DFT results

With HSE06 hybrid DFT, we obtain for BaAl4O7 (space group No. 15) (+1.2% uniaxial strain parallel to [001]) a calculated smallest valence-to-conduction band gap at the same k-point of 5.502 eV, an energy difference ΔE with respect to the unstrained lattice of 0.948 meV/atom and a uniaxial normal stress (compression negative) of 2.010 GPa.